{"formula": "monoclinic MgVAsO2F8", "sg": "Cm", "xc": "HSE06+D3(BJ)", "E_form [eV per atom]": -2.52}
{"formula": "Hg2SnSiBi4", "sg": "I-4", "xc": "DFT-PBEsol", "E_form [eV per atom]": 0.20}
{"formula": "tetragonal Pd2InGa", "sg": "P4/mmm", "xc": "DFT-PBEsol", "E_form [eV per atom]": -0.57}
{"formula": "Mn4BC", "sg": "I422", "xc": "SevenNet-l3i5 (machine-learned potential)", "E_form [eV per atom]": -0.22}